[r²SCAN+rVV10] freestanding HfO₂ membrane with (110) faces and 6 cation layers, derived from the tetragonal P42/nmc polymorph, 1 adsorbed HF per face per 26 Å² surface unit cell, indices based on a 3.6 × 3.6 × 5.2 Å unit cell (remark: not checked against measurements; it may have no barrier to the lower form; only metastable): mean bond length of F bound to 2 cations (at the surface) = 2.11 Å, mean Bader charge of F bound to 2 cations (at the surface) = -0.75 e, mean bond length of O bound to 2 cations (at the surface) = 1.99 Å, mean Bader charge of O bound to 2 cations (at the surface) = -1.23 e, mean bond length of O bound to 3 cations (at the surface) = 2.16 Å, mean Bader charge of O bound to 3 cations (at the surface) = -1.35 e
[r²SCAN+rVV10] free-standing Hf₀.₅Zr₀.₅O₂ slab (parent phase: polar orthorhombic Pca21, orientation: (111), cation layers: 8), polar axis [001], Hf planes alternating with Zr planes, adsorbed F⁻ (positive face) and F on O sites (negative face), each at a coverage of 1 per 45 Å² (remark: not checked against measurements): mean bond length of F bound to 2 cations (at the polarization's negative face) = 2.17 Å, mean Bader charge of F bound to 2 cations (at the polarization's negative face) = -0.78 e, mean bond length of O bound to 2 cations (at the polarization's negative face) = 1.99 Å, mean Bader charge of O bound to 2 cations (at the polarization's negative face) = -1.26 e, mean bond length of O bound to 3 cations (at the polarization's negative face) = 2.15 Å, mean Bader charge of O bound to 3 cations (at the polarization's negative face) = -1.33 e
[r²SCAN+rVV10] freestanding ZrO₂ membrane with (110) faces and 6 cation layers, derived from the tetragonal P42/nmc polymorph, each surface loses 1 O per 26 Å² cell and gains 2 F per O lost, hkl referred to a 3.6 × 3.6 × 5.2 Å cell (remark: not checked against measurements; it may have no barrier to the lower form; only metastable): mean bond length of F bound to 2 cations (at the face with the higher vacuum level) = 2.15 Å, mean Bader charge of F bound to 2 cations (at the face with the higher vacuum level) = -0.76 e, mean bond length of O bound to 2 cations (at the face with the higher vacuum level) = 1.96 Å, mean Bader charge of O bound to 2 cations (at the face with the higher vacuum level) = -1.18 e, mean bond length of O bound to 3 cations (at the face with the higher vacuum level) = 2.16 Å, mean Bader charge of O bound to 3 cations (at the face with the higher vacuum level) = -1.36 e
[r²SCAN+rVV10] a free-standing (110) film of 10 cation layers cut from rock salt (Fm-3m) MgO, 2×2 cell, with 1 × (O replaced by 2 F) on each face per 50 Å² cell (remark: not checked against measurements): mean bond length of F bound to 2 cations (at the surface) = 1.89 Å, mean Bader charge of F bound to 2 cations (at the surface) = -0.87 e, mean bond length of F bound to 3 cations (at the surface) = 2.03 Å, mean Bader charge of F bound to 3 cations (at the surface) = -0.90 e, mean bond length of O bound to 4 cations (at the surface) = 2.02 Å, mean Bader charge of O bound to 4 cations (at the surface) = -1.63 e
[r²SCAN+rVV10] freestanding Ga₂O₃ membrane with (2̄01) faces and 6 cation layers, taken from the β polymorph (C2/m), indexed on a 12.2 × 3.0 × 5.8 Å cell, 2×1 cell, with 2 × (O replaced by 2 F) on each face per 45 Å² cell (remark: not checked against measurements): mean bond length of F bound to 2 cations (at the surface) = 1.99 Å, mean Bader charge of F bound to 2 cations (at the surface) = -0.74 e, mean bond length of F bound to 3 cations (at the surface) = 2.08 Å, mean Bader charge of F bound to 3 cations (at the surface) = -0.77 e, mean bond length of O bound to 3 cations (at the surface) = 1.90 Å, mean Bader charge of O bound to 3 cations (at the surface) = -1.28 e